First-principles data

scandium zinc nitride Sc3ZnN [Imma], (010) facet | r2SCAN | E_surf 1.56 J/m2